DFT results

Crystal; Space group; Method; Spectral extent of optical hyperbolicity [eV]; Average interband contribution to Im(ε) in the 800–2500 nm range
Sr2Rh3Sn4; Fmmm; r²SCAN; 0.00; 32